First-principles data

r2SCAN on HSE06 geometries run on Si, vanadium at an interstitial site, charge 0, spin 5/2, about Td symmetry, nucleus: Si with 4 Si at 2.35 to 2.36 Å, 4.51 Å from the atom with the most spin, mean of 12 alike (remark: the ground state is unsure; the isotropic part lacks core polarization) finished: isotropic ²⁹Si hyperfine coupling a = -4.57 MHz, axial ²⁹Si hyperfine coupling b (A∥ = a + 2b) = -0.07 MHz